Simulation summary

1. ThTe2 (space group Pnma), share: 20: HSE06 with 20% exact exchange energy gap Eg from HSE06 with a mixing parameter of 20% 0.42 eV